formula; symmetry; system; functional; remark; result
Pca2₁ ZrO₂ with 6.25% Lu on cation sites, compensated by vacancies on 1.56% of O sites; -; Zr₃₀Lu₂O₆₃ SQS (one configuration), (001) film, in-plane strain 0% biaxial, single domain, long axis labelled 1, polarization axis labelled 3 with its sense taken from the fluorite parent; DFT-PBEsol; not checked against measurements; "elastic constant C44 76 GPa; elastic constant C55 75 GPa; elastic constant C66 108 GPa"
SiH₃(NiPr₂) adsorbed on a bare NiAl(110) slab; -; not dissociated, surface concentration 1.08E14 cm-2; r²SCAN+rVV10; partly dissociated, with a bond stretched by over 18%; "adsorption-induced deformation energy of the surface 0.42 eV; E_def(adsorbate) 1.90 eV; adsorbate-slab interaction energy, excluding deformation energies -3.96 eV; non-local dispersion part of the adsorption energy -0.62 eV"
amorphous HfO₂/amorphous InGa₃Zn₂O₈ heterostructure; -; "In atom (bonded to 5 O at 2.06 to 2.22 Å; 2.2 Å from the defect's centre; 1.0 Å into the amorphous InGa3Zn2O8 from the interface) at an O vacancy (charge +2; 2.5 Å into the amorphous InGa3Zn2O8 from the interface) in a stack"; PBEsol ΔSCF on HSE06 geometries; "atoms' shifts narrowly missed their lab check; one small model of the interface; includes a wider rearrangement of the stack"; "In 3d chemical shift relative to the same atom in the absence of the defect 0.74 eV; initial-state In 3d binding energy shift relative to the same atom in the defect-free structure 0.80 eV; final-state relaxation contribution to the In 3d BE shift vs. the same atom with no defect -0.06 eV"
an interstitial O2 molecule in amorphous InGaZnO4 of low density (5.24 g/cm³); -; at a site beside a void where it rests at charge 0 as a triplet O2 molecule, with O bonded to no metal, and O bonded to no metal; DFT-r2SCAN; "a learned potential made the glass; not checked against measurements, and a related check on crystals missed; one site in one model; includes a lasting rearrangement of the glass"; U_eff 0.21 eV
bond-breaking attack by aqueous HF, with H₃O⁺ present, on the Ga–O bond of the Ga-silicate model cluster Ga(OH)₂(H₂O)–OSi(OH)₃; -; explicit solvation by 3 extra waters, 1 molar etchant in preassociated form, bond from metal to entering group formed first; ωB97M-V/SMD//B3LYP-D4; "this method missed its lab check; includes the metal's uptake of water; the metal may hold too few waters; forms with a further bridge, which can be much lower, were left out"; "electronic energy of the pre-reaction complex with respect to the separated reactants -97.3 kJ/mol; Eel(TS1) − Eel(separated reactants) for Ga–F bond formation with H transfer -91.5 kJ/mol; ΔE_elec of Int1 (incoming non-aqua ligand coordinated to the metal, bond not yet cleaved) relative to infinitely separated reactants -152.1 kJ/mol; electronic energy of the second transition state (hydrogen transfer) with respect to the isolated reactants -99.8 kJ/mol; Eel(INT2) − Eel(separated reactants) with the bond intact and a new non-H2O ligand on the metal -108.6 kJ/mol; electronic energy ΔE of the third TS (rupture of the Ga–O bond) measured from the isolated reactants -100.4 kJ/mol"
amorphous Si3N4 with 4.3 NH2 and 4.3 NH per nm²; -; "reaction [C2H3O2]* + HfCp(NMe2)3 → NMe2* + [C2H3O2]Hf(C5H5)(NMe2)2 (HfCp(NMe2)3 = (cyclopentadienyl)tris(dimethylamido)hafnium) at a full inhibitor layer of acetic acid (bound by AcOH + NH2* → C2H3O2* + NH3; 4.3 per nm²), less one molecule per cell,, 1.16 nm² cell"; optB88-vdW//r²SCAN+rVV10; "not checked against measurements; its edge-sharing tetrahedra may be unusually reactive; one patch of a glass that a learned potential made; the slab has a lower form"; reaction energy to the adsorbed products, relative to the separated reactants -1.05 eV
tetragonal-phase (P4mm) PbZr₀.₅Ti₀.₅O₃(001) with NbO₂-terminated SrNbO₃(001) top and bottom contacts shorted together; -; 17 cation planes thick, ending in PbO, ordered alloy, cubic perovskite SrNbO3 strained to fit the film, abrupt single-domain model; LDA on r²SCAN+rVV10 geometries; "the same calculation in r2SCAN+rVV10 missed its lab check; sensitive to spin; carriers spilled into the film in r2SCAN+rVV10, so barriers and fields reflect a pinned band edge, not the interface; includes any change in the interface's bonding"; change in the interfacial barrier EC − EF on ferroelectric switching (P away from minus toward the electrode) 0.47 eV
Ti-doped Cu(111)/bcc Ta(110) coincidence interface; -; one impurity atom per 0.78 nm², near-coincidence match of 14:10 surface cells, in-plane rotation 10.2°, misfit accommodated by straining the tantalum 3.1% and -2.7%; RPBE; "not checked against measurements; an idealized interface, with no sites tried inside the Ta"; E_seg at the most favorable segregation site, relative to a substitutional site in bulk Cu (negative if bound) -0.36 eV
(2×2)-O_hcp/Ru(0001) at θ_O = 0.25; -; "C atom (bonded to H, 2 C and Ru; one of 4 alike) of intact adsorbed tricarbonyl(1,3-cyclohexadiene)ruthenium, surface coverage 0.99 nm⁻²"; r²SCAN on r²SCAN+rVV10 geometries; -; "ground-state q_Bader(C) -0.10 e; Bader charge on core-ionised C, counting the hole's positive charge -1.16 e; number of electrons gained by the adsorbate on core-hole formation from Bader analysis, which overestimates the charge transfer 0.82; spread of initial-state C 1s binding-energy shifts over like sites (maximum minus minimum) 0.35 eV"
Si2Cl6 adsorbed on fluorinated monoclinic ZrO2(-111), with 18.0 F per nm²; -; coverage 0.75 per nm², intact; ωB97M-V//r²SCAN+rVV10; "not checked against measurements; the surface is metastable, as it has a lower form"; energy of adsorption, negative when adsorption is favorable -0.59 eV
S solute at the CSL-matched Mo(110)‖Ru(0001) interface; -; substituting on the most open Mo site, one solute atom per 1.05 nm², matched at 15:16 surface cells, rotated by 24.7°, Ru strained by 3% and 0.9%; DFT-r2SCAN; "not checked against measurements; an idealized interface, with no sites tried inside the Ru"; E_seg vs. substitutional solute in bulk Mo (E_seg < 0: segregation favored) -1.31 eV
gaseous TiMe; -; -; r²SCAN-D4//PBE0-D3(BJ); -; BS-doublet energy relative to the quartet state 46.0 kJ/mol
breakdown of Ir(C₂H₅)Cl₂ already adsorbed on iridium (111) into IrCl₂* and C₂H₅*; -; -; harmonic transition-state theory on RPBE//rev-vdW-DF2; "a bond is so stretched that an adsorbate may be little more than its pieces; only an estimate, as no saddle converged"; 300 °C reverse rate constant per site at unit coverages, log10(k/s⁻¹) 5.2
reaction Ru(acac)2(CO)2* → Ru(acac)2(CO)* + CO* on Al-terminated RuAl(100); -; acac: acetylacetonate; r²SCAN+rVV10//rev-vdW-DF2; "the same calculation in rev-vdW-DF2 missed its lab check; the barrier may be far too high, as the path may not begin at the reactant's lowest pose"; "activation barrier relative to the adsorbed reactant 1.90 eV; Ea,app (from the gas-phase reactant) -2.00 eV"
amorphous 1:1:2 indium-gallium-zinc oxide; -; "O atom (neighbours Zn at 1.92 Å (which has 4 O), Zn at 1.97 Å (6 O), In at 2.12 Å (5 O), Ga at 2.17 Å (6 O); 2.95 Å from the defect) at an O vacancy (charge 0; the missing O was bonded to 1 In, 1 Ga and 2 Zn; nearest metals Zn at 1.8 Å, Ga at 2.1 Å, In at 2.5 Å, Zn at 2.6 Å and Zn at 2.9 Å)"; DFT-r2SCAN; "not checked against measurements; a learned potential made the glass; with the core hole its sign may differ"; "O 1s BE shift (initial state only) vs. mean O BE of the defect-free film -0.26 eV; change in the atom's initial-state O 1s binding energy on introducing the defect 0.46 eV"
gas-phase dissociative ionization e⁻ + Ni(EtCp)H → Ni(EtCp) + H⁺ + 2 e⁻; -; -; B2GP-PLYP-D3(BJ)//ωB97X-D3(BJ); not checked against measurements; thermochemical threshold at 0 K 15.83 eV
Ge-doped polar orthorhombic Hf₀.₅Zr₀.₅O₂ (Pca2₁) with Ge on 6.25% of cation sites; -; +2% biaxially strained (001) film, disorder represented by a single Hf₁₅Zr₁₅Ge₂O₆₄ SQS, concerted polarization flip along the tetragonal pathway; r²SCAN+rVV10; the tetragonal structure is distorted; "volume per cation site (TS) 34.51 Å^3; calculated energy band gap (at the transition state) 4.41 eV"
isolated Co atom on a suspended pristine 1H-WS₂ monolayer; -; -; r²SCAN+rVV10; this method missed its lab check; "binding energy at the most stable site, relative to the free atom (positive = bound) 2.15 eV; transition-state energy for penetration relative to the free atom 0.98 eV; energy at the most stable site relative to bulk Co 2.75 eV; energy of the penetration transition state referenced to bulk Co 5.88 eV"
(Mg, Zr)-codoped w-AlN with Mg on 8.33% and Zr on 8.33% of cation sites; -; film orientation (0001), 0% biaxial strain, Al₄₀Mg₄Zr₄N₄₈ simulation cell, one quasi-random structure; DFT-r2SCAN; the same calculation in r2SCAN+rVV10 missed its lab check; electromechanical coupling factor kt² 10.3 %
baddeleyite-type HfO₂; -; oxygen-site nitrogen paired with hafnium-site titanium, most stable geometry for each charge state; DFT-HSE06; not checked against measurements; "relaxation volume for q = +3, EF at the VBM 0.5 Å^3; defect relaxation volume in charge state +3 at EF = E_CBM 0.6 Å^3; change in formation energy per unit tensile biaxial strain in the (001) plane for charge state +3 with the Fermi level at the valence band maximum 53 meV/%; formation energy strain slope, uniaxial tension ∥ [100], q = +3, EF − E_VBM = 0 44 meV/%"
amorphous In-Ga-Zn oxide (In:Ga:Zn = 10:1:1); -; "O atom (bonded to 3 In and 1 Zn; 3.30 Å from the defect) at an O vacancy (charge 0; the missing O was bonded to 3 In; nearest metals In at 1.5 Å, In at 1.9 Å, In at 2.6 Å, In at 3.0 Å and In at 3.5 Å)"; DFT-r2SCAN; "such values missed their lab check; a learned potential made the glass"; "C_Q (e²qQ/h) of ¹⁷O -2.68 MHz; quadrupolar asymmetry parameter ηQ 0.40"
V_N defect in the interface region of Si₄O₅N₂ on Si(001); -; 0.6 Å into the Si from interface 1, at a site bonded to 3 Si, Fermi level at the VBM of Si, against N2 molecules; DFT-r2SCAN; "one site in one model; not checked against measurements"; "formation energy, charge state +1 3.08 eV; formation energy, charge state -1 3.16 eV"
Al3Nb; I4/mmm; Al-Nb divacancy, D022 structure; RPBE + transition-state theory with r²SCAN vibrations; "the same calculation in r2SCAN missed its lab check on diffusion in compounds; a lower path may exist"; lg D of the defect itself, ⊥ c, 300 °C, D in cm² s⁻¹ -23.1
the gas-phase ion-pair formation e⁻ + CI3 → CI2⁺ + I⁻ + e⁻; -; -; CCSD(T)//ωB97X-D3(BJ); not checked against measurements; thermochemical threshold at 0 K 7.02 eV
Al at the Σ13(510)[001] symmetric tilt GB in bcc Mo; -; sitting substitutionally on Mo positions, solute excess counted as 3.95 solute atoms per nm²; DFT-r2SCAN; the solute changed the boundary's structure; "minimum Al–Mo separation 2.59 Å; shortest Al–Al interatomic distance 3.15 Å; increase in normal expansion over the pure, solute-free grain boundary -0.13 Å"
the gas-phase reaction RuCl2(CO)3 → RuCl2(CO)2 + CO; -; -; ωB97M(2)//PBE0-D3(BJ); not checked against measurements; molar reaction enthalpy at 298 K 136.2 kJ/mol
gas-phase reaction InH2(NHtBu) → InH + tBuNH2; -; -; ωB97M(2)//PBE0-D3(BJ); not checked against measurements; enthalpy change of the reaction at 298 K 27.0 kJ/mol
Si; -; carbon in an interstitial position paired with hydrogen in an interstitial position, most stable geometry for each charge state; DD-r²SCAN; -; "lowest eigenvalue of the elastic dipole tensor in charge state 0 (positive for lattice expansion) -3.8 eV; second-largest principal component of the elastic dipole tensor for charge state 0 (positive if the defect expands the lattice) 5.6 eV; largest principal value of the elastic dipole tensor in charge state 0 (positive for lattice expansion) 15.7 eV"
interstitial hydrogen in amorphous indium gallium zinc oxide (In:Ga:Zn = 2:2:1); -; 168-atom supercell, sample 3; HISS; "a learned potential made the glass; the activation energy is too high, to judge by measurements"; long-range migration barrier from the lowest-energy site, charge state +1 1.50 eV
the gas-phase dissociative ionization e⁻ + YFCl2 → YCl2⁺ + F + 2 e⁻; -; -; CCSD(T)//ωB97X-D3(BJ); not checked against measurements; thermochemical threshold at 0 K 13.47 eV
TiI₃ on the N/Ti-terminated (100) surface of TiN; -; -; RPBE//rev-vdW-DF2; the same calculation in rev-vdW-DF2 missed its lab check; "Ead (negative = bound) -1.86 eV; formation energy relative to Ti(s), HI(g) and H₂(g) -4.45 eV"
the aqueous cleavage of the Si-Si bond of SiH(NH2)2-SiH3 (a cluster model of silicon-rich nitride) by HF2⁻; -; 3 further explicit waters, etchant at 1 mol/L, associative path; ωB97M-V/C-PCM//B3LYP-D4; "this method missed its lab check; probably overstates the barrier, as another protonated group would leave first"; "activation free energy at 25 °C (largest rise from the reactants or any earlier minimum) 53.8 kJ/mol; base-10 logarithm of the per-bond Eyring rate in s⁻¹ at 25 °C and an etchant concentration of 1 mol L⁻¹ 3.4"